* LaCuSn (space group No. 186): HSE06 hybrid DFT (remark: doubtful) calculated band gap 0.00 eV